HSE06 ΔSCF on r2SCAN+rVV10 geometries run on α-cristobalite SiO2(101) slab with single (Q3) silanols at a coverage of 4.9 nm⁻², surface O atom (bonded to Si, and to Sn of the adsorbate; 0.3 Å below the adsorbate-free surface's top heavy atom) beside the adsorbed product of the step Sn-O-H* + Hf(NMe2)4 → Sn-O-Hf(NMe2)3* + HNMe2 (earlier: SnCl4 binds at O-H and loses Cl as HCl, then H2O replaces the grafted group's Cl with OH, releasing HCl (three times)), surface coverage 0.61 nm⁻² (remark: its lab check passed, but had no case like this; the product may have lower forms) finished: core-level O 1s binding energy (from the vacuum level of the adsorbate-free surface, calibrated to one measured line) = 536.77 eV, core-level O 1s binding-energy shift (relative to the substrate's own line) = -1.19 eV